Calculated properties

reactant complex of the gas-phase abstraction Nb((CH3)3CN)(N(CH3)2)3 + CH3 → Nb((CH3)3CN)(CH3NCH2)(N(CH3)2)2 + CH4, doublet by ωB97X-D3(BJ) → length of the C–H bond that is cleaved in the reaction 1.10 angstrom, MBO(C–H) for the bond broken during the reaction 0.95, r(C–H) for the bond made in the reaction 3.12 angstrom, Mayer bond order of the C–H bond formed in the reaction 0.00
transition state of the gas-phase abstraction Ti(CH3)2Cp2 + Cl → Ti(CH2)(CH3)Cp2 + HCl, doublet path by ωB97X-D3(BJ) → bond-breaking C···H distance 1.41 angstrom, Mayer bond order for the C-H bond being cleaved 0.39, distance between the Cl and H atoms of the bond being made 1.49 angstrom, Mayer bond order of the developing chlorine–hydrogen bond 0.58
transition state of the gas-phase abstraction Rh(Me-amd)(CO)2 + O → Rh(CH3NC(CH2)NCH3)(CO)2 + OH, triplet path; Me-amd: N,N'-dimethylacetamidinate by ωB97X-D3(BJ) → bond-breaking C···H distance 1.36 angstrom, Mayer bond order for the C-H bond being cleaved 0.50, distance between the O and H atoms of the bond being made 1.19 angstrom, Mayer bond order of the developing oxygen–hydrogen bond 0.49
reactant complex of the gas-phase abstraction Nb((CH3)3CN)(N(CH3)2)3 + OH → Nb(CH3C(CH2)(CH3)N)(N(CH3)2)3 + H2O, doublet by ωB97X-D3(BJ) → length of the C–H bond that is cleaved in the reaction 1.10 angstrom, MBO(C–H) for the bond broken during the reaction 0.96, r(O–H) for the bond made in the reaction 3.74 angstrom, Mayer bond order of the O–H bond formed in the reaction 0.00
gas-phase oxidative addition NbCp(CO)3 + CH4 → NbH(CH3)Cp(CO)3 by ωB97X-D3(BJ) → interatomic distance of the former C–H bond in the product 2.59 angstrom, C–H Mayer bond order in the product (broken bond) 0.00, r(Nb–C) for the bond formed in the product 2.33 angstrom, MBO of the newly formed Nb–C bond in the product 0.98, r(Nb–H) for the bond formed in the product 1.79 angstrom, MBO of the newly formed Nb–H bond in the product 0.75
transition state of the gas-phase abstraction W((CH3)3CN)2(N(CH3)2)2 + CH3 → W(CH3C(CH2)(CH3)N)((CH3)3CN)(N(CH3)2)2 + CH4, doublet path by ωB97X-D3(BJ) → bond-breaking C···H distance 1.34 angstrom, Mayer bond order for the C-H bond being cleaved 0.51, distance between the C and H atoms of the bond being made 1.36 angstrom, Mayer bond order of the developing carbon–hydrogen bond 0.55
the gas-phase abstraction Zn(C2H5)2 + O → Zn(C2H4)(C2H5) + OH by ωB97X-D3(BJ) → r(C–H) of the reacting bond in the first reactant 1.10 angstrom, first-reactant Mayer bond order for the C–H bond that undergoes reaction 0.98, Hirshfeld charge of Zn in the first reactant 0.48 e, C Hirshfeld charge (reaction site, first reactant) -0.14 e
the transition state of the gas-phase abstraction Co(EtCp)2 + OH → Co(cyclo[C(CH2CH2)CHCHCHCH])(EtCp) + H2O, triplet path by ωB97X-D3(BJ) → bond-breaking C···H distance 1.22 angstrom, Mayer bond order for the C-H bond being cleaved 0.69, distance between the O and H atoms of the bond being made 1.32 angstrom, Mayer bond order of the developing oxygen–hydrogen bond 0.38
the gas-phase abstraction Mo((CH3)3CN)2Cl2 + CH3 → Mo(CH3C(CH2)(CH3)N)((CH3)3CN)Cl2 + CH4 by ωB97X-D3(BJ) → r(C–H) of the reacting bond in the first reactant 1.10 angstrom, first-reactant Mayer bond order for the C–H bond that undergoes reaction 0.97, Hirshfeld charge of Mo in the first reactant 0.70 e, C Hirshfeld charge (reaction site, first reactant) -0.11 e
reactant complex of the gas-phase abstraction MoH2(EtCp)2 + OH → MoH2(cyclo[C(CHCH3)CHCHCHCH])(EtCp) + H2O, doublet by ωB97X-D3(BJ) → length of the C–H bond that is cleaved in the reaction 1.10 angstrom, MBO(C–H) for the bond broken during the reaction 0.90, r(O–H) for the bond made in the reaction 2.32 angstrom, Mayer bond order of the O–H bond formed in the reaction 0.00
the transition state of the gas-phase abstraction Rh(EtCp)(cod) + OH → Rh(cyclo[CH2CH2CHCHCH2CHCHCH])(EtCp) + H2O, doublet path; cod: 1,5-cyclooctadiene by ωB97X-D3(BJ) → bond-breaking C···H distance 1.34 angstrom, Mayer bond order for the C-H bond being cleaved 0.55, distance between the O and H atoms of the bond being made 1.27 angstrom, Mayer bond order of the developing oxygen–hydrogen bond 0.42
abstraction reaction Sn(CH3)4 + Br → Sn(CH2)(CH3)3 + HBr in the gas phase by ωB97X-D3(BJ) → r(C–H) of the reacting bond in the first reactant 1.10 angstrom, first-reactant Mayer bond order for the C–H bond that undergoes reaction 0.95, Hirshfeld charge of Sn in the first reactant 0.52 e, C Hirshfeld charge (reaction site, first reactant) -0.26 e
transition structure for MoH(CH3)I4 formation from MoI4 and CH4 by gas-phase oxidative addition, singlet path by ωB97X-D3(BJ) → bond-breaking C···H distance 1.68 angstrom, Mayer bond order for the C-H bond being cleaved 0.14, distance between the Mo and C atoms of the bond being made 2.21 angstrom, Mayer bond order of the developing molybdenum–carbon bond 0.91, distance between the Mo and H atoms of the bond being made 1.61 angstrom, Mayer bond order of the developing molybdenum–hydrogen bond 0.72
first-order saddle point along the gas-phase abstraction path from W(CH3)6 + CH3 to W(CH2)(CH3)5 + CH4, doublet path by ωB97X-D3(BJ) → bond-breaking C···H distance 1.28 angstrom, Mayer bond order for the C-H bond being cleaved 0.56, distance between the C and H atoms of the bond being made 1.43 angstrom, Mayer bond order of the developing carbon–hydrogen bond 0.47
transition state of the gas-phase abstraction MoO2(acac)2 + OH → MoO2(CH3C(O)CHC(CH2)O)(acac) + H2O, doublet path; acac: acetylacetonate by ωB97X-D3(BJ) → bond-breaking C···H distance 1.22 angstrom, Mayer bond order for the C-H bond being cleaved 0.67, distance between the O and H atoms of the bond being made 1.32 angstrom, Mayer bond order of the developing oxygen–hydrogen bond 0.36
the reactant complex of the gas-phase oxidative addition Ru(CH2CHCH2)2 + CH4 → RuH(CH2CHCH2)2(CH3), singlet by ωB97X-D3(BJ) → length of the C–H bond that is cleaved in the reaction 1.12 angstrom, MBO(C–H) for the bond broken during the reaction 0.88, r(Ru–C) for the bond made in the reaction 2.56 angstrom, Mayer bond order of the Ru–C bond formed in the reaction 0.21, r(Ru–H) for the bond made in the reaction 2.04 angstrom, Mayer bond order of the Ru–H bond formed in the reaction 0.12